Simulation summary

Compound  Symmetry  System  expt.  Method  Result
GdYAl2O6  Pmn21  (010) facet  -  r2SCAN  surface energy 1.66 J/m²
2H-SnS2  -  -  formation enthalpy -153.6 kJ/mol, or -0.5307 eV/atom (hexagonal, 298.15 K)  r²SCAN+rVV10  E_form -0.52 eV per atom
MoAs2Te2  R3m  (0001) facet  -  r²SCAN+rVV10  surface energy 0.17 J/m²
ZnGeN2  Pna21  temperature: 300  -  Boltzmann equation in PET-MAD, on a structure that the potential relaxed and DFT didn't  ratio of coherences' conductivity κC to total lattice thermal conductivity at 300 K (Boltzmann equation, machine-learned force field) 0.40 %; fraction of the scattering of heat-carrying phonons arising from four-phonon (4ph) processes at 300 K in a Boltzmann transport calculation with a machine learning interatomic potential (MLIP) 4.0 %; thermal-conductivity-weighted median phonon mean free path at 300 K from the BTE with a machine-learning interatomic potential 436.5 nm; κ_lat (a axis, 300 K, MLIP-BTE) 66.85 W/mK; phononic thermal conductivity κph parallel to the crystallographic b axis at 300 K from the BTE with a machine learning potential (MLP) 62.64 W/mK; κL along c at 300 K (MLIP-BTE) 70.08 W/mK
ordered In0.5Ga0.5Te  R3m  temperature: 600, bands: hse06, carriers: electrons, doping: 19  -  strained cells' levels (r²SCAN, without spin-orbit coupling)  CBM deformation potential E_def 1.9 eV
Rb2NaIn3Te6  Ibam  -  -  r²SCAN+rVV10  bulk elastic modulus 21 GPa
Be2GeSiN4  I-4  temperature: 300  -  Boltzmann equation in PET-MAD, on a structure that the potential relaxed and DFT didn't  isotropic average of the lattice thermal conductivity κl at 300 K from MLP-based BTE calculations 85.89 W/mK; MLIP-BTE lattice thermal conductivity κL in the best-conducting direction at 300 K 89.16 W/mK; min. principal κL (300 K, BTE, MLIP) 84.25 W/mK; anisotropy factor κ_lat(max)/κ_lat(min) at T = 300 K from the BTE with MLIP force constants 1.06; direction-averaged LTC in the isotopically pure limit at 300 K (MLP-based phonon BTE) 99.17 W/mK; average phonon broadening relative to mode frequency at 300 K from the BTE with a machine-learning force field 0.22 %
MgGa4Se7  Imm2  -  -  r2SCAN  bulk elastic modulus 34 GPa